First-principles data

Crystal & Symmetry & Theory & Result & experimental value \\
\hline
Al2InP2As & P3m1 & PET-OMat-S (machine-learned potential) & VRH shear modulus G 36.45 GPa; polycrystalline Young's modulus (Hill) 92.66 GPa; elastic constant C11 119.9 GPa; elastic constant C12 41.26 GPa; elastic constant C13 36.80 GPa; elastic constant C33 137.8 GPa & - \\
aluminum gallium nitride Al2GaN3 & Cmc2_1 & PBEsol & VRH shear modulus G 114.7 GPa; polycrystalline Young's modulus (Hill) 288.1 GPa; alloy formation enthalpy from the P63mc parent compounds AlN and GaN 2.500 meV atom⁻¹; Poisson's ratio (Hill) 0.256; H_V (empirical estimate) 17.31 GPa; polycrystalline longitudinal sound velocity 9.062 km s⁻¹ & - \\
zinc-blende CdTe & F-43m & PBE+D3(BJ) & VRH shear modulus G 12.57 GPa; polycrystalline Young's modulus (Hill) 34.08 GPa; elastic constant C11 49.16 GPa; elastic constant C12 34.57 GPa; elastic constant C44 18.09 GPa; Poisson's ratio (Hill) 0.356 & shear modulus 13.9 GPa (polycrystal), Young's modulus 36.52 GPa (cubic), C11 53.5 GPa (cubic), C12 37.4 GPa (293 K), C44 20.2 GPa (300 K), Poisson's ratio 0.41 (zincblende) \\
MoW2Si3Ge3 & C2 & PET-MAD-S 1.6+D3(BJ) (machine-learned potential) & VRH shear modulus G 143.5 GPa; polycrystalline Young's modulus (Hill) 342.6 GPa; max. Γ phonon freq. (computed cell) 376.1 1/cm; alloy formation enthalpy from the C222 parent compounds W2MoSi6 and W2MoGe6 32.34 meV atom⁻¹ & - \\
cesium calcium arsenide Cs5Ca2As3 & I4/mmm & PET-MAD-S 1.6+D3(BJ) (machine-learned potential) & VRH shear modulus G 13.33 GPa; polycrystalline Young's modulus (Hill) 33.28 GPa; elastic constant C11 40.30 GPa; elastic constant C12 16.81 GPa; elastic constant C13 11.01 GPa; elastic constant C33 40.29 GPa & - \\
hafnium tin sulfide HfSnS4 & Imma & PBEsol & VRH shear modulus G 26.72 GPa; polycrystalline Young's modulus (Hill) 65.91 GPa; max. Γ phonon freq. (computed cell) 332.3 1/cm; Poisson's ratio (Hill) 0.233; polycrystalline longitudinal sound velocity 3.867 km s⁻¹; transverse sound velocity v_t of the polycrystalline aggregate 2.281 km s⁻¹ & - \\
FeTaO4 & Cmcm & PET-OMat-S (machine-learned potential) & VRH shear modulus G 44.02 GPa; polycrystalline Young's modulus (Hill) 112.2 GPa; max. Γ phonon freq. (computed cell) 895.1 1/cm; Poisson's ratio (Hill) 0.274; polycrystalline longitudinal sound velocity 4.784 km s⁻¹; transverse sound velocity v_t of the polycrystalline aggregate 2.669 km s⁻¹ & - \\
indium aluminum oxide InAlO3 & R3c & MACE-MPA-0+D3(BJ) (machine-learned potential) & VRH shear modulus G 95.72 GPa; polycrystalline Young's modulus (Hill) 242.6 GPa; elastic constant C11 360.6 GPa; elastic constant C12 156.6 GPa; elastic constant C13 90.46 GPa; elastic constant C33 228.7 GPa & - \\
lanthanum yttrium scandium oxide LaYSc2O6 & R3 & SevenNet-0 (machine-learned potential) & VRH shear modulus G 54.69 GPa; polycrystalline Young's modulus (Hill) 141.7 GPa; elastic constant C11 243.0 GPa; elastic constant C12 110.2 GPa; elastic constant C13 55.29 GPa; elastic constant C33 157.1 GPa & - \\
ZrTiSi2 & Pmc21 & PET-OMat-S (machine-learned potential) & VRH shear modulus G 88.35 GPa; polycrystalline Young's modulus (Hill) 218.9 GPa; Poisson's ratio (Hill) 0.239 & - \\
NiPdIr2Si3Ge & Pm & MACE-MPA-0 (machine-learned potential) & VRH shear modulus G 72.78 GPa; polycrystalline Young's modulus (Hill) 191.5 GPa; max. Γ phonon freq. (computed cell) 392.0 1/cm; alloy formation enthalpy from the Pm parent compounds Ir2PdNiSi4 and Ir2PdNiGe4 11.33 meV atom⁻¹; Poisson's ratio (Hill) 0.315; polycrystalline longitudinal sound velocity 5.146 km s⁻¹ & - \\
SnGe7Si2 & R3m & PET-OMat-S (machine-learned potential) & VRH shear modulus G 40.53 GPa; polycrystalline Young's modulus (Hill) 98.54 GPa; elastic constant C11 115.0 GPa; elastic constant C12 29.81 GPa; elastic constant C13 25.44 GPa; elastic constant C33 128.3 GPa & - \\
Pb2Cs2Cl3Br3 & Amm2 & PET-MAD-S 1.6 (machine-learned potential) & VRH shear modulus G 8.58 GPa; polycrystalline Young's modulus (Hill) 22.66 GPa & - \\
Zr4C3N & Pm-3m & r2SCAN & VRH shear modulus G 184.6 GPa; polycrystalline Young's modulus (Hill) 441.0 GPa; alloy formation enthalpy from the Fm-3m parent compounds ZrN and ZrC -46.02 meV atom⁻¹; Poisson's ratio (Hill) 0.195; polycrystalline longitudinal sound velocity 8.509 km s⁻¹; transverse sound velocity v_t of the polycrystalline aggregate 5.240 km s⁻¹ & - \\
GeSi9 & Cm & GFN1-xTB (tight binding) & VRH shear modulus G 45.33 GPa; polycrystalline Young's modulus (Hill) 115.0 GPa; Poisson's ratio (Hill) 0.269; H_V (empirical estimate) 6.845 GPa & - \\
Ge4S5Se3 & Cm & SevenNet-l3i5 (machine-learned potential) & VRH shear modulus G 20.61 GPa; polycrystalline Young's modulus (Hill) 52.70 GPa; max. Γ phonon freq. (computed cell) 304.7 1/cm & - \\